LDA gives BiGa<sub>2</sub>AlN<sub>4</sub> (space group C2, monoclinic) a calculated band gap of 0.39 eV. SCAN0 predicts that CuAgAl<sub>2</sub>S<sub>3</sub>Te (space group Pm, monoclinic) has a calculated band gap of 2.07 eV. r²SCAN+D3(BJ) predicts that CIF<sub>3</sub> (space group Cmc2<sub>1</sub>, orthorhombic) has a calculated band gap of 3.53 eV. HSE12 predicts that InGa<sub>3</sub>Al<sub>2</sub>As<sub>2</sub>Sb<sub>4</sub> (space group P1, triclinic) (+2% uniaxial deformation along [010], cell otherwise fixed) has a calculated band gap of 1.05 eV.